Computed values

compound & symmetry & theory & formation energy from the elements [eV per atom] \\
\hline
CaNb4Pd2 & P4_2/mnm & DFT (r2SCAN) & -0.05 \\
CuNb2Br2F12 & P-1 & rev-vdW-DF2 & -2.52 \\
CuZnMnGaO4 & I-4 & r²SCAN+U & -1.66 \\
MgPdBi2 & P3m1 & r²SCAN+rVV10 & -0.32 \\